DFT results

Crystal, Symmetry, Case, Theory, Result
ordered W0.25Mo0.75O3, "Pm, No. 6", "uniaxially strained by +2% along [100], zero transverse strain", rVV10, "energy relative to the unstrained cell 2.531 meV/atom; uniaxial stress, positive in tension 2.925 GPa"
Co3Pt2Ni3 intermetallic, "P-4m2, No. 115", -, SevenNet-l3i5 (machine-learned potential), volume 12 Å³ per atom
Ni2Pt2GeSi3, "Pm, No. 6", uniaxially strained by +1% along [010], PBEsol, volume 14 Å³ per atom
GeSi5, "P3m1, No. 156", under an applied pressure of 3 GPa, RPBE, calculated smallest direct gap 1.576 eV
Tl2VF5 (thallium vanadium fluoride), "Cmcm, No. 63", -, PBE+U, lattice constant a 9.362 Å; lattice constant b 8.862 Å; lattice constant c 8.023 Å
CsMgBiH6 (cesium magnesium bismuth hydride), "P3m1, No. 156", -, PBEsol, volume 18 Å³ per atom
ordered GeS0.5Se0.5, "P2_1/m, No. 11", "(001) biaxial strain, ε_∥ = +3.6%, ε_⊥ = 0", PW91, electron effective mass 0.29 electron masses
BiBa2SbS6, "Fm-3m, No. 225", -, PBEsol, density of states within about 0.2 eV of the Fermi level 0.349 states/eV per atom